DFT results

Within hybrid DFT (HSE06), Si on N's site in beta-Si3N4 (space group P63/m) (charge 0, spin 1/2, on the N site with 3 Si at a mean 1.73 Å, about C3h symmetry, nucleus: N with 3 Si at 1.76 Å, 2.83 Å from the atom with the most spin, mean of 2 alike) (remark: this charge is never the stable one) is found to have a principal ¹⁴N hyperfine value (smallest in size) of 17.6 MHz, a principal ¹⁴N hyperfine value (middle in size) of 17.6 MHz, a principal ¹⁴N hyperfine value (largest in size) of 31.2 MHz and a core-polarization part of the isotropic ¹⁴N hyperfine coupling of -4.24 MHz.